Simulation summary

Task: estimate the r²SCAN+rVV10 result for NaPtCl$_{5}$ (C2/c, monoclinic).
Answer: shortest Pt–Cl bond length 2.33 Å and shortest Na–Cl bond length 2.77 Å

Q: What does DFT (r2SCAN) give for Hf2Pt2AlSb (I-42d)?
A: The shortest Hf–Pt bond length is 2.64 Å, the shortest Pt–Al bond length is 2.68 Å and the shortest Pt–Sb bond length is 2.75 Å.

Task: estimate the DFT (r2SCAN) result for La$_{2}$AuGe$_{3}$ (C2/m, monoclinic).
Answer: d$_{NN}$(Ge–Ge) 2.51 Å, shortest Au–Ge bond length 2.54 Å and shortest La–Ge bond length 3.13 Å

Q: What does r²SCAN+rVV10 give for rhombohedral cesium yttrium uranium selenide (Cs4Y3USe8) (R-3m)?
A: The shortest Y–Se bond length is 2.89 Å, the shortest U–Se bond length is 2.95 Å and the shortest Cs–Se bond length is 3.54 Å.

Q: What does DFT (r2SCAN) give for Sc$_{12}$Pd$_{6}$Bi (Im-3, cubic)?
A: The shortest Sc–Pd bond length is 2.49 Å and the shortest Sc–Bi bond length is 3.25 Å.

Task: estimate the DFT (r2SCAN) result for V$_{8}$Zn (I4/mmm, tetragonal).
Answer: d$_{NN}$(V–V) 2.53 Å and shortest V–Zn bond length 2.63 Å

Task: estimate the DFT (r2SCAN) result for Lu3Mg2CrS8 (R-3m).
Answer: shortest Mg–S bond length 2.41 Å, shortest Cr–S bond length 2.50 Å and shortest Lu–S bond length 2.63 Å

Task: estimate the DFT (r2SCAN) result for Sc4RuAl (C2/c).
Answer: shortest Sc–Ru bond length 2.59 Å and shortest Sc–Al bond length 2.94 Å

Task: estimate the DFT (r2SCAN) result for LuNbO4 (C2/m).
Answer: shortest Nb–O bond length 1.81 Å and shortest Lu–O bond length 2.13 Å

Task: estimate the DFT (r2SCAN) result for Hf$_{2}$Cu$_{2}$Sn (Cmmm, orthorhombic).
Answer: d$_{NN}$(Cu–Cu) 2.46 Å, shortest Cu–Sn bond length 2.61 Å and shortest Hf–Cu bond length 2.72 Å

Task: estimate the DFT (r2SCAN) result for ScZr$_{2}$Ni (Cmcm, orthorhombic).
Answer: shortest Zr–Ni bond length 2.62 Å and shortest Sc–Ni bond length 2.65 Å

Task: estimate the DFT (r2SCAN) result for Na2LaIrO6 (P21/c).
Answer: shortest Ir–O bond length 1.89 Å, shortest La–O bond length 2.34 Å and shortest Na–O bond length 2.36 Å

Q: What does DFT (r2SCAN) give for Sc3PtGaAl2Ge2 (Amm2)?
A: The shortest Pt–Al bond length is 2.56 Å, the shortest Al–Ge bond length is 2.58 Å, the shortest Ga–Ge bond length is 2.62 Å and the shortest Sc–Pt bond length is 2.77 Å.

Task: estimate the r²SCAN+rVV10 result for Ta$_{3}$WSe$_{2}$S$_{6}$ (Imm2, orthorhombic).
Answer: shortest W–S bond length 2.43 Å, shortest Ta–S bond length 2.45 Å and shortest Ta–Se bond length 2.58 Å

Q: What does r²SCAN+U give for Cs$_{3}$CuCd$_{2}$F$_{9}$ (C2/m, monoclinic)?
A: The shortest Cu–F bond length is 1.96 Å, the shortest Cd–F bond length is 2.19 Å and the shortest Cs–F bond length is 2.98 Å.

Task: estimate the DFT (r2SCAN) result for Zr2TiAs2 (P4/mbm).
Answer: shortest Ti–As bond length 2.68 Å and shortest Zr–As bond length 2.68 Å

Q: What does DFT (r2SCAN) give for Sm$_{2}$MoO$_{6}$ (C2/c, monoclinic)?
A: The shortest Mo–O bond length is 1.79 Å and the shortest Sm–O bond length is 2.23 Å.

Task: estimate the r²SCAN+rVV10 result for C$_{5}$H$_{11}$F$_{4}$N$_{2}$P (P-1, triclinic).
Answer: shortest C–H bond length 1.08 Å, shortest C–N bond length 1.33 Å, shortest H–P bond length 1.39 Å and shortest P–F bond length 1.64 Å

Q: What does DFT (r2SCAN) give for Ti$_{4}$CuC$_{2}$ (Cmcm, orthorhombic)?
A: The shortest Ti–C bond length is 2.10 Å and the shortest Ti–Cu bond length is 2.48 Å.

Task: estimate the r²SCAN+rVV10 result for La4CuTe3 (P2/c).
Answer: shortest La–Cu bond length 2.99 Å and shortest La–Te bond length 3.18 Å

Task: estimate the r²SCAN+U result for Cs2VO(P2O7) (Pnma).
Answer: shortest P–O bond length 1.49 Å, shortest V–O bond length 1.60 Å and shortest Cs–O bond length 3.05 Å

Q: What does DFT (r2SCAN) give for Ba$_{2}$CuAgAu$_{6}$ (C2/m, monoclinic)?
A: The shortest Cu–Au bond length is 2.58 Å, the shortest Ag–Au bond length is 2.76 Å and the shortest Ba–Au bond length is 3.27 Å.

Task: estimate the r²SCAN+U+rVV10 result for Cs$_{2}$PbMnCl$_{6}$ (Fm-3m, cubic).
Answer: shortest Mn–Cl bond length 2.52 Å, shortest Pb–Cl bond length 2.83 Å and shortest Cs–Cl bond length 3.78 Å

Task: estimate the DFT (r2SCAN) result for monoclinic LuP5O14 (C2/c).
Answer: shortest P–O bond length 1.46 Å and shortest Lu–O bond length 2.23 Å